CaTiPd2 (P4/mmm), on the lattice of CaTiNi2 / PBEsol (remark: doubtful) / avg. Fermi velocity v_F 2.907 10⁵ m/s
SnPb2Cl6 (R-3m, no. 166) / r²SCAN+rVV10 / computed electronic band gap 2.43 eV